{"formula": "Nb3CuAu2Zn6", "sg": "Cmmm", "xc": "PBEsol", "D(E) averaged from about 0.4 eV below to about 0.4 eV above EF [states/eV per atom]": 0.404, "shear modulus (VRH average) [GPa]": 55.01, "E_Hill [GPa]": 147.2, "ω_max(Γ) of the simulation cell [1/cm]": 236.8, "mixing enthalpy with respect to P4/mmm NbCuZn2 and P4/mmm NbAuZn2 [meV/atom]": -5.475, "ν_VRH": 0.338}
{"formula": "MnCoNi10", "sg": "C2/m", "xc": "SOGGA", "D(E) averaged from about 0.4 eV below to about 0.4 eV above EF [states/eV per atom]": 1.268, "electron spin polarization in an energy window around EF [%]": -45.48, "highest spin moment of any atom [μB]": 3.045}
{"formula": "In4GaBSb6", "sg": "C222", "xc": "LDA", "D(E) averaged from about 0.4 eV below to about 0.4 eV above EF [states/eV per atom]": 0.095}
{"formula": "Mg6NiPtPd4", "sg": "I4/mmm", "case": "uniaxially strained by -0.8% along [001]", "xc": "HSE06", "D(E) averaged from about 0.4 eV below to about 0.4 eV above EF [states/eV per atom]": 0.246, "strain energy per atom [meV/atom]": 0.309, "applied uniaxial stress (σ > 0 for tension) [GPa]": -0.644}
{"formula": "Sc6Bi2SbS3", "sg": "C2/m", "xc": "r2SCAN", "D(E) averaged from about 0.4 eV below to about 0.4 eV above EF [states/eV per atom]": 0.474}
{"formula": "TaV3S4Se4", "sg": "P3m1", "xc": "rVV10+SOC", "D(E) averaged from about 0.4 eV below to about 0.4 eV above EF [states/eV per atom]": 0.513, "highest spin moment of any atom [μB]": 0.931, "largest magnitude of the atomic orbital moment μL [μB]": 0.007}
{"formula": "Sc3Ir3Co3Al2In", "sg": "Imm2", "xc": "r2SCAN", "D(E) averaged from about 0.4 eV below to about 0.4 eV above EF [states/eV per atom]": 0.325, "ω_max(Γ) of the simulation cell [1/cm]": 341.9, "mixing enthalpy with respect to F-43m ScIrCoAl and F-43m ScIrCoIn [meV/atom]": 4.440}
{"formula": "rock-salt TiC", "xc": "PBEsol", "D(E) averaged from about 0.4 eV below to about 0.4 eV above EF [states/eV per atom]": 0.161}
{"formula": "YHgGa2Al", "sg": "F222", "xc": "HSE06", "D(E) averaged from about 0.4 eV below to about 0.4 eV above EF [states/eV per atom]": 0.320, "ω_max(Γ) of the simulation cell [1/cm]": 287.9}
{"formula": "WTiMo2Te8", "sg": "Pmm2", "case": "at 0.5 GPa", "xc": "vdW-DF-cx", "D(E) averaged from about 0.4 eV below to about 0.4 eV above EF [states/eV per atom]": 0.475}
{"formula": "Ca2Co4Si2GeSb", "sg": "Amm2", "xc": "HSE06", "D(E) averaged from about 0.4 eV below to about 0.4 eV above EF [states/eV per atom]": 0.232, "mixing enthalpy with respect to I4mm CaCo2SiGe and I4mm CaCo2SiSb [meV/atom]": 10.03}
{"formula": "VRhZn", "sg": "P4/nmm", "xc": "optPBE-vdW", "D(E) averaged from about 0.4 eV below to about 0.4 eV above EF [states/eV per atom]": 0.716}
{"formula": "hcp Al", "sg": "P63/mmc", "xc": "HISS", "D(E) averaged from about 0.4 eV below to about 0.4 eV above EF [states/eV per atom]": 0.338}
{"formula": "Ti8Mo2NiPt", "sg": "I4/mmm", "xc": "HSE06", "D(E) averaged from about 0.4 eV below to about 0.4 eV above EF [states/eV per atom]": 1.000}
{"formula": "Ti2W2Co2CuPt", "sg": "Fmmm", "xc": "LDA", "D(E) averaged from about 0.4 eV below to about 0.4 eV above EF [states/eV per atom]": 0.897, "mixing enthalpy with respect to Pmmm TiWCoPt and Pmmm TiWCoCu [meV/atom]": 14.35}
{"formula": "Ag2TiInO4", "sg": "C2/m", "xc": "PBEsol+SOC", "remark": "not the ground state", "D(E) averaged from about 0.4 eV below to about 0.4 eV above EF [states/eV per atom]": 0.406, "highest spin moment of any atom [μB]": 0.471, "largest magnitude of the atomic orbital moment μL [μB]": 0.023}
{"formula": "Ta2NbRu6Pt3", "sg": "C2/m", "case": "under 2 GPa pressure", "xc": "PBEsol", "D(E) averaged from about 0.4 eV below to about 0.4 eV above EF [states/eV per atom]": 0.722}
{"formula": "Ba2Ag8ZnHg", "sg": "P-6m2", "xc": "LDA", "D(E) averaged from about 0.4 eV below to about 0.4 eV above EF [states/eV per atom]": 0.417}
{"formula": "NbO2", "sg": "C2/m", "xc": "MS-PBEl", "D(E) averaged from about 0.4 eV below to about 0.4 eV above EF [states/eV per atom]": 0.410}
{"formula": "HfNb2C2", "sg": "C2/m", "xc": "PBEsol", "D(E) averaged from about 0.4 eV below to about 0.4 eV above EF [states/eV per atom]": 0.333}
{"formula": "ReWCr10", "sg": "C2/m", "xc": "PBEsol", "remark": "doubtful: it relaxed to a cell whose proportions differ from the given one's by over 8%", "D(E) averaged from about 0.4 eV below to about 0.4 eV above EF [states/eV per atom]": 0.828, "electron spin polarization in an energy window around EF [%]": -3.34, "ω_max(Γ) of the simulation cell [1/cm]": 337.7, "highest spin moment of any atom [μB]": 0.522, "mixing enthalpy with respect to Cmmm WCr5 and Cmmm ReCr5 [meV/atom]": -1.675}
{"formula": "La6Zn4AlIn", "sg": "I4/mmm", "xc": "rev-vdW-DF2", "D(E) averaged from about 0.4 eV below to about 0.4 eV above EF [states/eV per atom]": 0.960}
{"formula": "β-Nb2N", "xc": "optB88-vdW", "D(E) averaged from about 0.4 eV below to about 0.4 eV above EF [states/eV per atom]": 0.444}
{"formula": "Ti4B3C", "sg": "Cm", "xc": "PBEsol", "D(E) averaged from about 0.4 eV below to about 0.4 eV above EF [states/eV per atom]": 0.492, "shear modulus (VRH average) [GPa]": 208.9, "E_Hill [GPa]": 482.6, "ω_max(Γ) of the simulation cell [1/cm]": 766.2, "ν_VRH": 0.155, "longitudinal sound speed in the polycrystalline material [km s⁻¹]": 10.22}
{"formula": "PtSn", "sg": "P213", "xc": "HSE06", "D(E) averaged from about 0.4 eV below to about 0.4 eV above EF [states/eV per atom]": 0.304}
{"formula": "CrFe2ScN", "sg": "P4/mmm", "xc": "r2SCAN", "D(E) averaged from about 0.4 eV below to about 0.4 eV above EF [states/eV per atom]": 0.566, "electron spin polarization in an energy window around EF [%]": -1.75, "highest spin moment of any atom [μB]": 2.170}
{"formula": "CaY2Cu2Au", "sg": "I4mm", "xc": "r2SCAN+D3(BJ)-ATM", "D(E) averaged from about 0.4 eV below to about 0.4 eV above EF [states/eV per atom]": 0.595}
{"formula": "VTeSe", "sg": "P2/m", "xc": "HSEsol", "D(E) averaged from about 0.4 eV below to about 0.4 eV above EF [states/eV per atom]": 0.246, "electron spin polarization in an energy window around EF [%]": 49.21, "highest spin moment of any atom [μB]": 1.722}
{"formula": "Ca3YPt4Cd2", "sg": "C2", "xc": "r2SCAN", "D(E) averaged from about 0.4 eV below to about 0.4 eV above EF [states/eV per atom]": 0.415, "ω_max(Γ) of the simulation cell [1/cm]": 225.1, "mixing enthalpy with respect to Immm Ca2Pt2Cd and Immm Y2Pt2Cd [meV/atom]": -1.560}
{"formula": "Zr2Ti4CuAgN2", "sg": "I4/mmm", "xc": "vdW-DF3-opt2", "D(E) averaged from about 0.4 eV below to about 0.4 eV above EF [states/eV per atom]": 0.803}
{"formula": "Mg6Ga3Si2Ge", "sg": "C2", "case": "(001) in-plane biaxial strain of -0.8%", "xc": "HSE06", "D(E) averaged from about 0.4 eV below to about 0.4 eV above EF [states/eV per atom]": 0.167, "strain energy per atom [meV/atom]": 1.114, "avg. in-plane stress (+ = tension) [GPa]": -1.179}
{"formula": "Ni4Ga4SiGe", "sg": "C2/m", "xc": "r2SCAN", "D(E) averaged from about 0.4 eV below to about 0.4 eV above EF [states/eV per atom]": 0.276, "ω_max(Γ) of the simulation cell [1/cm]": 360.5, "mixing enthalpy with respect to P-3m1 Ni2Ga2Ge and P-3m1 Ni2Ga2Si [meV/atom]": 0.980}